Formula  Space group  System  Functional  Remark  ΔE_sub [eV]
InAlScYN4  Cm  point defect O_N (next to 2 Al, 1 In, 1 Sc and 2 Y), substitution level 1/16  DFT (PBEsol)  -  -2.28
Au4MgSr2Ge3  C222  point defect In_Ge (4-fold site), substitution level 1/9  r²SCAN+D3(BJ)  -  -0.20
Ta4RhCo  P4/mcc  Al substituting for Co, 1 in 4  PET-OMat-S (machine-learned potential)  -  0.77
In6Ga2As5Sb3  Cm  Sn substituting for Sb (site 2 of 3), 1 in 6  r²SCAN+SOC  doubtful: it includes the strain energy of another functional's geometry  0.89
Cu2LaSrSb2  P-3m1  point defect Ca_La, substitution level 1/4  optB88-vdW  doubtful: it includes the strain energy of another functional's geometry  0.43
Sn3HfSSe7  P3m1  point defect Te_Se (site 4 of 7), substitution level 1/21  rev-vdW-DF2  -  0.54
Nb3Co  Pm-3n  Ir substituting for Co, 1 in 8  DFT (PBEsol)  -  -1.38
Zr3GeO8  I-42m  point defect Na_Zr (8-fold site), substitution level 1/6  DFT (LDA)  doubtful: it includes the strain energy of another functional's geometry  12.42
InTlBr3  R3  point defect Al_Tl (site 1 of 2), substitution level 1/6  hybrid DFT (HSE06)  -  1.70
BeLi2SiTe4  I-4  point defect Co_Li (site 1 of 2), substitution level 1/8  DFT (PBEsol)  -  2.77
YVO3  Pnma  P substituting for O (5-fold site), 1 in 24  DFT (r2SCAN)  -  6.83
Hf4Zr3Ti  Pmn21  Sc substituting for Zr (site 1 of 2), 1 in 12  r²SCAN+SOC  doubtful: it includes the strain energy of another functional's geometry  -0.08
ZnTi2N  P6_3/mmc  point defect Nb_Ti, substitution level 1/16  PET-OMAD-S (machine-learned potential)  -  0.96
Mo2CaGe2C  P4/mmm  point defect S_C, substitution level 1/4  DFT (PBEsol)  -  -0.98
In7AsSb6  Cm  point defect Cd_In (site 7 of 7), substitution level 1/21  DFT (LDA)  doubtful: it includes the strain energy of another functional's geometry  0.58
ZnPd2Mg6  P-3m1  point defect Ag_Mg (next to 3 Mg, 3 Pd and 1 Zn), substitution level 1/24  DFT (r2SCAN)  doubtful: the cell, or its vacuum, may be too small for this result  -0.02
Rh3Ti  Pm-3m  point defect Cu_Ti, substitution level 1/8  PET-OMat-S (machine-learned potential)  -  3.10
InNi4Zr  F-43m  point defect Al_In, substitution level 1/4  DFT (r2SCAN)  -  -0.53
V2MgP2O10  C2/m  point defect Cr_V, substitution level 1/6  DFT (PBEsol)  -  2.01
CuBS2  I-42d  point defect Sn_B, substitution level 1/8  MS1  doubtful: it includes the strain energy of another functional's geometry  2.67
In3Ag2Au3  C2/m  point defect Pb_In (next to 4 Ag and 6 Au), substitution level 1/9  WC  doubtful: it includes the strain energy of another functional's geometry  0.58
Pd3CaSi2  Imm2  point defect Ge_Si (site 2 of 2), substitution level 1/12  BEEF-vdW  doubtful: it includes the strain energy of another functional's geometry  0.25
GaBaBO3F2  P6_3/m  point defect Zn_Ga, substitution level 1/6  SevenNet-l3i5 (machine-learned potential)  -  2.42
Ta2AlC MAX phase  P63/mmc  Li substituting for Ta, 1 in 16  optB86b-vdW  doubtful: it includes the strain energy of another functional's geometry  1.52
Ba2CdAsBi  Cmc2_1  point defect Ge_As, substitution level 1/6  DFT (LDA)  doubtful: it includes the strain energy of another functional's geometry  1.57
C40 molybdenum disilicide  -  point defect Au_Si, substitution level 1/18  DFT (r2SCAN)  doubtful  2.00
NiTa  P4/nmm  vanadium dopant on a Ta site, substitution level 1/16  MACE-MPA-0 (machine-learned potential)  -  0.45
CrRh2Se4  P-1  Ir substituting for Rh, 1 in 8  vdW-DF  doubtful: it includes the strain energy of another functional's geometry  0.80
Zr5ScN6  C2/m  point defect Sn_Zr (site 3 of 3), substitution level 1/15  PET-OMat-S (machine-learned potential)  -  6.13
ZnO  F-43m  Mn substituting for Zn, 1 in 27  r²SCAN+rVV10  -  -0.42
elpasolite ErNaCs2Cl6  -  point defect La_Er, substitution level 1/4  PET-OMat-S (machine-learned potential)  -  -0.06
Cd2Hg4ZnTe7  Cm  Sb substituting for Te (site 4 of 7), 1 in 21  SG4  -  1.47